Computed values

BEEF-vdW on rev-vdW-DF2 geometries run on clean TiN(100), ordered monolayer of the carboxylic acid C3H6O2 (R-COOH → RCOO* + ½ H2, R = ethyl), 4.48 molecules per nm², 2 per cell (remark: not checked against measurements) finished: grafting energy per molecule from the vapour onto the ungrafted surface (favourable when negative) = -2.17 eV, WF of the uncoated surface = 3.14 eV
ωB97M-V//ωB97X-D3(BJ) run on reaction MoBr2(CO)2(g) + e⁻ → MoBr(CO)2⁺(g) + Br⁻(g) + e⁻ (remark: not checked against measurements; a ground state's spin is unsure) finished: thermochemical threshold at 0 K = 7.85 eV
transition-state theory on RPBE with r²SCAN+rVV10's prefactor run on single Al adatom at a B-type step on Al(111) with In in every other edge site (remark: the same calculation in r2SCAN+rVV10 missed its lab check on barriers; the adatom is metastable, as it's lower once it enters or rearranges the surface; the added element's arrangement is assumed; the prefactor is assumed, and may be tenfold off) finished: rate constant k(25 °C) per path for descent of the step by the exchange mechanism = 3.6e+10 s⁻¹, rate constant k(100 °C) per path for descent of the step by the exchange mechanism = 8.5e+10 s⁻¹
r²SCAN+rVV10 run on In-Ta co-doped Pbcn Hf0.5Zr0.5O2 (6.25 cat.% In, 6.25 cat.% Ta), stress-free, one quasi-random Hf14Zr14In2Ta2O64 cell (remark: not checked against measurements) finished: relative energy with respect to the ferroelectric Pca2_1 phase = 66.9 meV per formula unit
r²SCAN-D4//ωB97X-D3(BJ) run on gas-phase negative ion formation via e⁻ + RhCl2(NH2) → RhCl(NH2)⁻ + Cl (remark: not checked against measurements; a ground state's spin is unsure) finished: thermochemical threshold at 0 K = 0.87 eV
PBE0-D3(BJ) run on gas-phase reaction PtCl2(PMe3)2 → PtCl2(PMe3) + PMe3 (remark: not checked against measurements) finished: ΔH_diss(298 K) of the bond = 213.6 kJ mol⁻¹, ΔS(298 K, 1 bar) for the reaction = 183 J/(mol K)
CCSD(T)//ωB97X-D3(BJ) run on gas-phase dissociative ionization e⁻ + GeH(vinyl) → Ge(vinyl)⁺ + H + 2 e⁻ (remark: not checked against measurements) finished: thermochemical threshold at 0 K = 9.82 eV
a collision-limit estimate on ωB97M-V//PBE0-D3(BJ) run on gas-phase reaction SiF3(NEtMe) → SiF2(NEtMe) + F (remark: not checked against measurements) finished: log₁₀ of the upper-bound high-pressure-limit rate coefficient in s⁻¹ at 200 °C = -57.3, log₁₀ of the upper-bound high-pressure-limit rate coefficient in s⁻¹ at 300 °C = -44.3, log₁₀ of the upper-bound high-pressure-limit rate coefficient in s⁻¹ at 400 °C = -35.1
r²SCAN+rVV10 run on P42/nmc tetragonal ZrO2:(Sc,F), Sc on 6.25% of cation sites, F on 3.12% of anion sites, stress-free, one quasi-random Zr30Sc2O62F2 cell finished: average dynamical charge of Sc, Born (transverse) = 4.00 e, average dynamical charge of Zr, Born (transverse) = 5.41 e, average dynamical charge of O, Born (transverse) = -2.70 e, average dynamical charge of F, Born (transverse) = -1.60 e
r2SCAN run on cubic ZnS (zinc sulfide) [#216], cleavage fracture on (111) planes, cut between atomic planes 2.34 Å apart, with Zn outermost on one side and S on the other (remark: on a k-mesh that may miss the band edges) finished: calculated band gap at a rigid opening of 1.4 Å = 0.00 eV, calculated band gap at a rigid opening of 1.9 Å = 0.00 eV, calculated band gap at a rigid opening of 2.6 Å = 0.00 eV, calculated band gap at a rigid opening of 3.6 Å = 0.00 eV
r²SCAN+rVV10 run on chlorine-terminated Si(001)-2×1 surface with SB steps in the rebonded configuration, reaction SiCl2(g) + Cl* → SiCl3* (insertion in a surface bond) at a surface Si atom that is rebonded to a step, 4.73 nm² cell (remark: not checked against measurements) finished: pre-reaction adsorption energy, negative when bound = -0.76 eV, ΔE_rxn from the separated reactants to the product = -2.06 eV
r2SCAN run on reduced-density amorphous InGaZnO4 (ρ = 5.24 g cm⁻³), In atom (bonded to 5 O; 2.31 Å from the defect) at an O vacancy holding one H (charge -1; as H on metal; the missing O was bonded to 1 In, 1 Ga and 1 Zn; nearest metals Ga at 1.8 Å, Zn at 2.1 Å, In at 2.3 Å, Zn at 2.9 Å and Zn at 3.2 Å) (remark: such values missed their lab check, which had only other elements; a learned potential made the glass; it may ionize in a larger cell; metals trap two of the electrons, and in HSE06 such forms are almost never as stable as charge +1) finished: ¹¹⁵In quadrupole coupling C_Q (eQV_zz/h) = 104 MHz, quadrupolar asymmetry = 0.60
HSE06 on r²SCAN geometries run on amorphous InGaZnO_x (In/Ga/Zn molar ratio 1/4/1), Zn atom (neighbours O at 1.91, 1.98, 1.99 and 2.00 Å; nearest metal In at 2.99 Å; 2.2 Å from the defect) at an O vacancy (charge +1; the missing O was bonded to 2 Ga and 1 Zn; nearest metals Ga at 1.8 Å, Ga at 1.9 Å, Zn at 2.2 Å, Zn at 3.6 Å and Zn at 3.7 Å) (remark: a learned potential made the glass; this form is never the stable one in HSE06) finished: s-projected atomic spin population (PAW sphere) = -0.001 electrons, atomic p spin population (PAW sphere) = 0.000 electrons, d spin density integrated over the atom's PAW sphere = 0.006 electrons
r²SCAN+rVV10 run on clean (111) surface of copper, reaction [C5H7O2]* + HfCp(NMe2)3 → NMe2* + [C5H7O2]Hf(C5H5)(NMe2)2* (HfCp(NMe2)3 = (cyclopentadienyl)tris(dimethylamido)hafnium) at a full inhibitor layer of acetylacetone (enol) (bound by Hacac → C5H7O2* + ½ H2; 2.7 per nm²), 1.48 nm² cell (remark: not checked against measurements; a product has no bond to the surface, and might desorb) finished: ΔE_rxn (separated reactants → adsorbed products) = -1.46 eV
ωB97X-D3(BJ) run on gaseous InH(NMe3)⁺, doublet, cation of: hydrido(trimethylamine)indium finished: zero-point vibrational energy (ZPVE) = 3.491 eV
ωB97M-V//ωB97X-D3(BJ) run on reaction W(CF3)Cl5(g) → W(CF3)Cl4(g) + Cl(g) (remark: not checked against measurements) finished: bond dissociation energy D_0 = 2.02 eV